PET-OMat-S (machine-learned potential) gives Cu3Ni3Sn2 intermetallic (Fmmm) (+3% biaxial strain in the (100) plane) a lowest optical-branch frequency at the BZ center (negative for an imaginary mode) of 22.05 cm^-1. PET-OMAD-S (machine-learned potential) predicts that PB3O6 (C2) (remark: without LO-TO splitting) has a highest-frequency Γ mode without LO–TO splitting of 1457 cm^-1. DFT-r2SCAN predicts that SbGa2NAs2 (Imm2) has a volume of 20.8 Å³/atom. DD-RSH-CAM gives PbZn3Se2Te2 (Amm2) (on the lattice of PbCd3Se2Te2) a computed E_g^dir of 2.040 eV. DFT-r2SCAN predicts that MnFeZn2 (Fm-3m) has a total magnetic moment per atom of 1.56 μB/atom. DFT (LDA) predicts that the radium scandium bismuth oxide Ra2ScBiO6 (Fm-3m) has a ΔH_f of -2.77 eV/atom. DFT-PBEsol gives Ta2AgPt5 intermetallic (P4/mmm) a computed bandgap of 0.00 eV. DFT-r2SCAN predicts that the calcium lead selenide CaPbSe2 (R-3m) has an electron effective mass m* of 0.24 m0.